hexagonal MnCoAs [P-62m] was studied in r2SCAN+rVV10 (remark: the magnetic order is undecided), where its maximum atomic magnetic moment μ<sub>max</sub> equals 3.63 μB, its volume magnetization μ<sub>0M</sub> equals 1.27 T, its modulus of the electron spin polarization P(E<sub>F</sub>) equals 11 % and its energy of the lowest non-ferromagnetic order relative to the ferromagnetic state equals 10 meV per magnetic atom.
NaCr2O5 [C2/c] was studied in r2SCAN, where its maximum atomic magnetic moment μ<sub>max</sub> equals 1.96 μB, its volume magnetization μ<sub>0M</sub> equals 0.38 T, its modulus of the electron spin polarization P(E<sub>F</sub>) equals 100 % and its energy of the lowest non-ferromagnetic order relative to the ferromagnetic state equals 14 meV per magnetic atom.